First-principles data

| Compound | Symmetry | System | Functional | Remark | Result |
|---|---|---|---|---|---|
| CdO | P3_121 | at the lattice parameters of HgO | PBE+D3(BJ) | doubtful | density of states within about 0.4 eV of the Fermi level 0.050 states/eV per atom |
| TaSi2C3 | P3m1 | - | DFT-LDA | - | density of states within about 0.4 eV of the Fermi level 0.267 states/eV per atom |
| TaGeC2 | P3m1 | - | r²SCAN | - | density of states within about 0.4 eV of the Fermi level 0.167 states/eV per atom |
| Mo3VS8 | Pmm2 | (010) in-plane biaxial strain of -0.5% | DFT-LDA | - | density of states within about 0.4 eV of the Fermi level 0.242 states/eV per atom |
| MnPt2Co9 | P-3m1 | - | GGA-PBEsol | - | density of states within about 0.4 eV of the Fermi level 1.353 states/eV per atom; spin polarisation near the Fermi level -33.79 %; largest spin moment on one atom 2.660 μB |
| TaNb3C4 | Pmm2 | - | GGA-PBEsol | - | density of states within about 0.4 eV of the Fermi level 0.225 states/eV per atom |
| NaSn2 | Fd-3m | - | LAK | doubtful | density of states within about 0.4 eV of the Fermi level 0.537 states/eV per atom |
| Mo3ReS8 | P-6m2 | - | optB86b-vdW | - | density of states within about 0.4 eV of the Fermi level 0.261 states/eV per atom |
| CrSi | P6_3/mmc | spins antiparallel between neighbouring (11-20) planes | r²SCAN | - | density of states within about 0.4 eV of the Fermi level 0.586 states/eV per atom; largest spin moment on one atom 2.376 μB |
| CoNi3W8 | Pm-3m | - | revPBE | - | density of states within about 0.4 eV of the Fermi level 1.176 states/eV per atom; spin polarisation near the Fermi level -10.98 %; largest spin moment on one atom 1.117 μB |
| ordered W0.5Mo0.5STe | Pm | ε_[010] = +1.6%, uniaxial | vdW-DF-cx | - | density of states within about 0.4 eV of the Fermi level 0.323 states/eV per atom |
| Ti4Co7Ge3Si3 | R3m | at a pressure of 8 GPa | GGA-PBEsol | - | density of states within about 0.4 eV of the Fermi level 0.726 states/eV per atom |
| Ru7B3 | P6_3mc | (10-10) in-plane biaxial strain of +2% | TPSS | - | density of states within about 0.4 eV of the Fermi level 0.900 states/eV per atom |
| TaNbN2 | P321 | -0.75% uniaxial strain along [1-100] | GGA-PBE | - | density of states within about 0.4 eV of the Fermi level 0.116 states/eV per atom |
| CoNi4Si10 | I4/m | at a pressure of 2.5 GPa | SCAN | - | density of states within about 0.4 eV of the Fermi level 0.197 states/eV per atom |
| MoRe3S4Te4 | R3m | (0001) in-plane biaxial strain of +3%, no out-of-plane cell relaxation | GGA-PBE | - | density of states within about 0.4 eV of the Fermi level 0.277 states/eV per atom; energy relative to the unstrained cell 18.59 meV/atom; mean in-plane stress, positive in tension 4.193 GPa |
| TiVO4 | Pc | (001) in-plane biaxial strain of +2.25%, no out-of-plane cell relaxation | GGA-PBE | - | density of states within about 0.4 eV of the Fermi level 0.322 states/eV per atom; spin polarisation near the Fermi level 90.25 %; largest spin moment on one atom 0.984 μB; energy relative to the unstrained cell 10.54 meV/atom; mean in-plane stress, positive in tension 7.110 GPa |
| RhCo | P-6m2 | - | PW91 | - | density of states within about 0.4 eV of the Fermi level 1.266 states/eV per atom; spin polarisation near the Fermi level -15.64 %; largest spin moment on one atom 1.777 μB |
| LaFe3Si2 | P6/mmm | +1.2% biaxial strain in the (0001) plane | rSCAN | - | density of states within about 0.4 eV of the Fermi level 0.685 states/eV per atom; largest spin moment on one atom 2.383 μB; mean in-plane stress, positive in tension 2.139 GPa |
| TaMoN2 | P-6 | +3% uniaxial strain along [11-20], other dimensions held | GGA-PBE | - | density of states within about 0.4 eV of the Fermi level 0.469 states/eV per atom; energy relative to the unstrained cell 13.34 meV/atom; uniaxial stress, positive in tension 12.30 GPa |
| ordered TiTa0.5Nb0.5B4 | Pmmm | (100) in-plane biaxial strain of +3%, no out-of-plane cell relaxation | GGA-PBEsol | - | density of states within about 0.4 eV of the Fermi level 0.273 states/eV per atom; energy relative to the unstrained cell 32.15 meV/atom; mean in-plane stress, positive in tension 18.59 GPa |
| ZrW2TaSi8 | C222 | - | r²SCAN | - | density of states within about 0.4 eV of the Fermi level 0.282 states/eV per atom |
| Co2TaO4 | Imma | - | GGA-PBE | - | density of states within about 0.4 eV of the Fermi level 0.402 states/eV per atom; spin polarisation near the Fermi level -88.00 %; largest spin moment on one atom 2.240 μB |
| AgBi2 | P2_1/m | - | GGA-PBE | - | density of states within about 0.4 eV of the Fermi level 0.403 states/eV per atom |